Calculated properties

DFT-PBEsol gives a (110)-oriented surface of V$_2$MoMn [F$\bar{4}$3m] (film 8.3 angstroms in thickness) a surface energy per unit area of 3.15 J/m².
r²SCAN+rVV10 gives Sc2Pd4ZnIn [R-3m] (remark: doubtful: it includes the strain energy of another functional's geometry) an E$_f$ of -0.85 eV per atom.
DFT-r2SCAN predicts that the point defect Cd$_{Ir}$ in rutile-type IrO$_2$ (substituted fraction x = 1/8) has an electronic density of states near the Fermi level (within about 0.4 eV) of 0.517 states/eV per atom.
SG4 predicts that Sc$_4$Nb$_6$Ge$_5$As [P1] (middle impurity pair) has an electronic density of states near the Fermi level (within about 0.4 eV) of 0.545 states/eV per atom.
r²SCAN+D4 gives the point defect O$_{N}$ in Sr$_4$N$_2$HBr [R$\bar{3}$m] (substituted fraction x = 1/8) (remark: doubtful: the moment doesn't fit the electron count, so bands are partly filled on this k-mesh) a total spin moment per cell of 0.588 μB and a largest atomic spin magnetic moment of 0.022 μB.
DFT-HSE06 predicts that Rb$_2$NbO$_3$F [I4mm] has a lattice parameter a of 3.985 Å, a c-axis lattice parameter of 14.72 Å, a mass density of 4.702 g/cc, an average nearest-neighbor distance of 2.220 Å and a minimum interatomic distance of 1.796 Å.
DFT-r2SCAN predicts that the point defect V$_{Sc}$[0] in ScGa$_2$AlN$_4$ [Cmmm] (supercell of 32 atoms) has a mean radial shift ⟨Δr⟩ of the defect's first neighbours (negative if inward) of 0.080 Å and a maximum atomic displacement in the host lattice of 0.122 Å.
DFT-r2SCAN gives a neutral C vacancy (site 2 of 2) in Ti6RuAlC4 [P-6m2] (48-atom cell) a mean radial shift ⟨Δr⟩ of the defect's first neighbours (negative if inward) of 0.077 Å and a maximum atomic displacement in the host lattice of 0.095 Å.
HISS predicts that Ba$_3$LaO$_4$ [C2/m] has a calculated band gap of 0.00 eV.
DFT-r2SCAN gives Rh$_3$Co$_5$ [P2/m] an E$_f$ of 0.02 eV per atom.
SOGGA gives the point defect V$_{Ga}$[0] (site 1 of 4) in Ga$_4$AlAs$_4$Sb [R3m] (pure-element reservoirs, 30-atom supercell) (remark: doubtful: it includes the strain energy of another functional's geometry) a ΔE$_f$ of 2.74 eV.
DFT-HSE06 gives V$_2$MoFe [P4/mmm] an electronic density of states near the Fermi level (within about 0.4 eV) of 0.342 states/eV per atom.
r²SCAN+D4 predicts that the point defect Sb$_{Se}$ (site 3 of 7) in InGa$_7$TeSe$_7$ [P3m1] (substituted fraction x = 1/21) has a substitution energy E$_{sub}$ of 1.96 eV.
DFT-HSE06 predicts that the point defect Pb$_{Zr}$ (14-fold site) in Zr$_3$AlN [Cmcm] (x_Pb = 5.56%) has an electronic density of states near the Fermi level (within about 0.4 eV) of 0.435 states/eV per atom.
DFT-PBEsol gives a thin film exposing the (11$\bar{2}$0) face of CaLa$_2$P (≈8-Å-thick layer with the outermost Ca substituted by Mg, indices in the ordered crystal's lattice basis) an E$_{vac}$ − E$_F$ of 2.81 eV.
DFT-HSE06 predicts that a (100)-oriented surface of SrNiGe$_2$ [Cmmm] (film 8.3 angstroms in thickness) (remark: doubtful: the cells may differ in a second way, such as a distortion that only some of them made, so their differences needn't come from the stated change) has an E$_{vac}$ − E$_F$ of 3.70 eV.
DFT (LDA) gives Ti$_3$Si [Pm$\bar{3}$n] an electronic density of states near the Fermi level (within about 0.4 eV) of 1.449 states/eV per atom.
DFT-r2SCAN predicts that the point defect V$_{Cs}$[0] (8-fold site) in Cs$_3$AgF$_4$ [Immm] (pure-element reservoirs, 32-atom supercell) has a ΔE$_f$ of 4.36 eV.
r²SCAN+rVV10 predicts that the point defect Pd$_{Cu}$ (site 2 of 5) in Ag$_4$Cu$_5$ [Cm] (substituted fraction x = 1/20) (remark: doubtful: it includes the strain energy of another functional's geometry) has a substitution energy E$_{sub}$ of -0.46 eV.
r²SCAN+D3(BJ) gives a (100)-oriented surface of Y$_4$CS$_3$ [I4/mmm] (film 5.4 angstroms in thickness) a calculated band gap of 0.00 eV.
DFT-PBEsol gives C substituting for P in Ba2ScP2 [C2/c] (1 in 12) a substitution energy E$_{sub}$ of 3.22 eV.
r²SCAN+SOC gives Hf2GeSb [P63/mmc] an electronic density of states near the Fermi level (within about 0.4 eV) of 0.436 states/eV per atom.
DFT-HSE06 predicts that ZrMnIn3 [P2/m] (remark: not the ground state) has an electronic density of states near the Fermi level (within about 0.4 eV) of 0.363 states/eV per atom, a degree of spin polarisation around E$_F$ of -7.74 %, a largest atomic spin magnetic moment of 4.503 μB and an energy relative to the composition-weighted average of Mn$_2$In$_3$ and Zr$_2$In$_3$ in their P4/m forms of -0.495 meV/atom.
vdW-DF3-opt2 predicts that the point defect Na$_{Al}$ (site 1 of 3) in MoAl$_5$ [P6$_3$22] (substituted fraction x = 1/40) (remark: doubtful: it includes the strain energy of another functional's geometry) has a substitution energy E$_{sub}$ of 2.02 eV.